Computed values

## potassium iron hafnium oxide (KFeHf2O6) [Amm2, #38]
r²SCAN results
remark: not the ground state
calculated density: 6.672 g/cm3
average nearest-neighbor distance: 2.063 Å
lattice constant a: 8.087 Å
lattice constant b: 5.645 Å
lattice parameter c: 5.974 Å
average of the 5 shortest interatomic distances from the Fe site: 2.085 Å